Calculated properties

## orthorhombic Cs4BaCaCl4IBr3 (Amm2, No. 38)
DFT (PBEsol) results
remark: doubtful
hole mass (harmonic mean over directions): 2.065 m_e

## tetragonal HfZrPt2GaBi (I-4, No. 82)
DFT (PBEsol) results
hole mass (harmonic mean over directions): 0.429 m_e
energy of mixing from Zr2Pt2GaBi and Hf2Pt2GaBi in the I-42d structure: -0.454 meV/atom

## orthorhombic Zn6Cd2SeTe7 (Pmm2, No. 25)
DFT-LDA results
hole mass (harmonic mean over directions): 0.158 m_e

## Hf2TeS3Cl4 (Cm)
DFT-LDA results
hole mass (harmonic mean over directions): 1.509 m_e